First-principles data

| Formula | Space group | Method | Density [g/cm³] | Energy above competing phases [meV/atom] | Cohesive energy [eV/atom] | States at Fermi level [per eV per atom] |
|---|---|---|---|---|---|---|
| BC3U3 | Cmcm | r2SCAN | 12.70 | 28 | 6.84 | 0.77 |